First-principles data

formula  symmetry  case  method  remark  result
B2 uranium monobismuthide  -  -  DFT-r2SCAN  -  elastic Debye temperature 142.0 K
MgZr4N5  Immm, no. 71  -  r2SCAN+SOC  doubtful: it includes the strain energy of another functional's geometry  formation energy -1.82 eV/atom
BaSrCa2Bi2O  I4mm  -  PBEsol+D3  -  volume 28.6 Å³/atom
PtNi3SiGe  P-6m2  -  DFT (LDA)  -  volume 11.9 Å³/atom
NiPt  Amm2, no. 38  uniaxial [001] strain of +0.5%  DFT-r2SCAN  -  lattice constant a 4.317 Å; lattice constant b 7.941 Å; lattice constant c 4.663 Å; density 15.82 g/cm³; mean distance to the nearest neighbour 2.579 Å; shortest distance from Pt to its first shell of neighbours 2.558 Å
Y3MoSe6  R-3  -  DFT-PBEsol  -  formation energy -1.37 eV/atom
NaScO2  R-3m, no. 166  cell parameters taken from NaYbO2  DSH  -  computed smallest direct gap 7.014 eV
In2Ga5P6Sb  R3m, no. 160  +2.25% biaxial strain parallel to (0001)  PET-OMAD-S (machine-learned potential)  -  volume 23.5 Å³/atom
TaVCo2  P21/m  at 12 GPa  DFT-r2SCAN  -  longest distance from Ta to its first shell of neighbours 3.371 Å; change in volume -5.976 %
Rb2MoOCl5  I4mm, no. 107  -1% biaxial strain parallel to (110)  DFT (LDA)  doubtful: the gap is so narrow that the bands may be inverted  mean electron effective mass 1.64 m_e
CaCu3Si2  P6/mmm  -  DFT-PBEsol  -  computed band gap 0.00 eV
B5P2AsSb2  R3m, no. 160  R3m ordering, 0% unlike pairs  DFT-PBEsol  -  energy relative to the R3m order with 25% unlike pairs 1.958 meV/atom
SnPt3S8  C2/m  +1.2% biaxial strain in the (100) plane  DFT (LDA)  -  hole mass (harmonic mean over directions) 1.169 m_e
FeRh2Al  P4/mmm, no. 123  -  DFT-PBEsol  -  density of states within about 0.2 eV of the Fermi level 0.659 states/eV per atom; mean Fermi velocity 2.985 10⁵ m/s; spin polarisation near the Fermi level -73.63 %; shear modulus (Hill average) 95.67 GPa; Young's modulus (Hill average) 250.4 GPa; elastic constant C11 291.8 GPa
UCoGa5  P4/mmm, no. 123  -  BEEF-vdW  -  density of states within about 0.2 eV of the Fermi level 0.705 states/eV per atom
NaCuSe  Cmme, no. 67  -2% biaxial strain parallel to (001)  DFT-PBEsol  -  longest distance from Cu to its first shell of neighbours 2.247 Å; strain normal to the (001) plane 4.259 %